crystal & case & method & remark & reaction threshold energy from thermochemistry at 0 K [eV] \\
\hline
the gas-phase dissociative electron attachment e⁻ + MoBr3 → MoBr2 + Br⁻ & - & ωB97M-V//ωB97X-D3(BJ) & not checked against measurements & -0.04 \\
gas-phase dissociative electron attachment e⁻ + CuCp(thf) → Cu(thf) + Cp⁻ & thf: tetrahydrofuran & ωB97M-V//ωB97X-D3(BJ) & not checked against measurements & 1.35 \\
gas-phase dissociative electron attachment e⁻ + ZnH(vinyl) → Zn(vinyl) + H⁻ & - & r2SCAN-D4//ωB97X-D3(BJ) & not checked against measurements & 2.65 \\
electron-attachment-induced cleavage of vapor-phase MoO$_{2}$Cl$_{2}$(AsH$_{3}$) into neutral MoOCl$_{2}$(AsH$_{3}$) and the atomic oxygen anion & - & B2GP-PLYP-D3(BJ)//ωB97X-D3(BJ) & not checked against measurements; a ground state's spin is unsure & 4.53 \\
gas-phase negative ion formation via e⁻ + CF$_{3}$O → CF$_{3}$⁻ + O & parent molecule: trifluoromethoxy radical & B2GP-PLYP-D3(BJ)//ωB97X-D3(BJ) & not checked against measurements & 2.40 \\
electron-attachment-induced dissociation of gaseous PI into P⁻ and a neutral iodine atom & - & PBE0-D3(BJ)//ωB97X-D3(BJ) & not checked against measurements & 1.57 \\
gas-phase dissociative ionization e⁻ + SbEtCl2 → SbEtCl⁺ + Cl + 2 e⁻ & - & CCSD(T)//ωB97X-D3(BJ) & not checked against measurements & 11.28 \\
gas-phase dissociative ionization e⁻ + Nb(NtBu)F2 → NbF2⁺ + NtBu + 2 e⁻ & - & r2SCAN-D4//ωB97X-D3(BJ) & not checked against measurements & 13.39 \\
gas-phase dissociative electron attachment e⁻ + Ti(CH2SiMe3)Cl3 → TiCl3⁻ + CH2SiMe3 & - & B2GP-PLYP-D3(BJ)//ωB97X-D3(BJ) & not checked against measurements & 0.59 \\
electron-attachment-induced OH loss from gas-phase Pb(OH)$_{2}$ giving Pb(OH)⁻ & - & B2GP-PLYP-D3(BJ)//ωB97X-D3(BJ) & not checked against measurements & 2.68 \\
gas-phase dissociative ionization e⁻ + WCl5(OEt) → WCl4(OEt) + Cl⁺ + 2 e⁻ & - & PBE0-D3(BJ)//ωB97X-D3(BJ) & not checked against measurements & 15.34 \\
the gas-phase dissociative electron attachment e⁻ + SiMe2(iBu) → SiMe(iBu)⁻ + CH3 & - & ωB97M-V//ωB97X-D3(BJ) & not checked against measurements & 2.15 \\
gas-phase dissociative electron attachment e⁻ + SiCl2(py) → SiCl(py)⁻ + Cl & py: pyridine & B2GP-PLYP-D3(BJ)//ωB97X-D3(BJ) & not checked against measurements & 3.32 \\
electron-attachment-induced cleavage of vapor-phase SeI$_{3}$ into neutral SeI$_{2}$ and the atomic iodine anion & - & ωB97M-V//ωB97X-D3(BJ) & not checked against measurements & -2.77 \\
gas-phase dissociative ionization e⁻ + MgMe(NH2) → Mg(NH2) + CH3⁺ + 2 e⁻ & - & B2GP-PLYP-D3(BJ)//ωB97X-D3(BJ) & not checked against measurements & 12.44 \\
gas-phase dissociative ionization e⁻ + BHMeCl → BHMe⁺ + Cl + 2 e⁻ & - & CCSD(T)//ωB97X-D3(BJ) & not checked against measurements & 12.30 \\